Compound & Symmetry & Case & Theory & Remark & Result & measured \\
\hline
monoclinic ordered Ge₀.₅Si₀.₅O₂ & C2 & neutral vacancy on the silicon sublattice (VSi), 36-atom supercell, referenced to the pure elements & r2SCAN+D3(BJ) & doubtful: it includes the strain energy of another functional's geometry & E_f 15.30 eV & - \\
Ni4TiSiO8 & F-43m & - & HSEsol & - & theoretical largest energy gap near the Fermi level 4.078 eV; theoretical electronic gap between occupied and empty levels 4.078 eV; max. atomic spin moment m_s 1.682 Bohr magnetons & - \\
ordered Sn₀.₅Ge₀.₅Bi₂Se₂Te₂ & - & isolated sheet & PBE+D3(BJ) & doubtful & CBM depth below vacuum 4.70 eV & - \\
monoclinic Al₄Ga₂NP₂As₃ & Cm & - & r2SCAN & - & formation enthalpy -0.55 eV/atom & - \\
cubic indium(III) nitride & F4̄3m & sulfur dopant on a nitrogen site (SN), 1 out of 16 & PBE & - & lattice constant a 5.111 Å; ⟨d_NN⟩ (dopant site, 4-fold coordination) 2.536 Å; lattice volume change on a per-atom basis 3.581 % & - \\
Cu3Zn & R-3m & (11-20) surface, 3.8 Å film & PBE & - & theoretical band-gap energy 0.00 eV & - \\
tetragonal Ag₂HgSiTe₄ & I4̄2m & (100) surface plane, thickness t = 9.4 Å & r2SCAN & - & surface energy 0.40 J m⁻² & - \\
monoclinic ordered W₀.₇₅Mo₀.₂₅Si₂ & P2/m & manganese dopant on a tungsten site (MnW) (site 1 of 2), 1 out of 6 & MACE-MPA-0 (machine-learned potential) & - & substitution energy E_sub 0.46 eV & - \\
WNi & P4/mmm & (110) surface, 11.3 Å film & PBEsol & - & work function φ 4.49 eV & - \\
tetragonal CsGaRe₂O₆ & P4/mmm & nitrogen dopant on an oxygen site (NO) (4-fold site), 16.7% N-doped & WC & - & density of states N(E) averaged over approximately E_F ± 0.4 eV 0.470 states/eV per atom; max. atomic spin moment m_s 0.334 Bohr magnetons & - \\
orthorhombic CoNi₄Al₃Si₂ & Amm2 & - & LDA & - & density of states N(E) averaged over approximately E_F ± 0.4 eV 0.427 states/eV per atom; max. atomic spin moment m_s 0.000 Bohr magnetons & - \\
rhombohedral antimony & R3̄m & (0001) surface plane, thickness t = 14.7 Å & PBEsol & - & mean nearest-neighbour (NN) spacing 2.924 Å; extent of the slab's atomic coordinates along the surface normal 12.65 Å; shortest interatomic distance d_min 2.923 Å & - \\
AuGaGeTe4 & I-4 & neutral Te-on-Au antisite, 35-atom cell, from the pure elements & MS2 & doubtful: it includes the strain energy of another functional's geometry & E_f 1.52 eV & - \\
trigonal ordered CdS₀.₅Se₀.₅ & P3m1 & - & PBE & - & atomic volume 27.9 Å^3/atom & - \\
orthorhombic CoNiB & Ima2 & (010) surface plane, thickness t = 4.9 Å & r2SCAN & doubtful: it includes the strain energy of another functional's geometry & surface energy 2.93 J m⁻² & - \\
anatase-type ZrO2 & I41/amd & (110) surface, 7.1 Å film & PBE & - & CBM depth below vacuum 2.65 eV & ZrO2 (phase not stated): electron affinity = 2.07 eV \\
monoclinic MgSn₂GeO₄ & Pm & neutral germanium antisite on the tin site (GeSn) (site 2 of 2), calculated in a cell of 32 atoms & HSE06 & - & theoretical largest energy gap near the Fermi level 1.914 eV; theoretical electronic gap between occupied and empty levels 1.914 eV & - \\
rhombohedral ScVNO & R3m & (112̄0) surface plane, thickness t = 7.5 Å & PBE & doubtful: it includes the strain energy of another functional's geometry & surface energy 2.13 J m⁻² & - \\
monoclinic magnesium metasilicate & C2/m & (001) surface plane, thickness t = 22.1 Å & PBEsol & - & surface energy 1.58 J m⁻² & - \\
rhombohedral ordered In₀.₅GaAl₀.₅O₃ & R3 & neutral gallium antisite on the aluminum site (GaAl), calculated in a cell of 40 atoms & PBEsol & - & mean outward displacement of first-shell atoms from the defect site 0.053 Å; largest atomic shift in the host crystal 0.066 Å & - \\
tetragonal zirconium oxysulfide & - & (100) surface plane, thickness t = 7.2 Å & HSE06@PBE & - & theoretical band-gap energy 2.98 eV & - \\
monoclinic Ge₂ScBiSeTe₄ & Cm & - & PBE & doubtful & electron effective mass 0.25 m₀ & - \\
cubic Ba₂AgSb & Fm3̄m & (110) surface plane, thickness t = 11.6 Å & PBE0@PBE & - & theoretical minimum direct band gap 1.257 eV & - \\
orthorhombic sodium triselenide & Cmc2₁ & - & PET-OMat-S+D3(BJ) (machine-learned potential) & - & highest Γ-point phonon frequency of the simulation cell 236.6 1/cm & - \\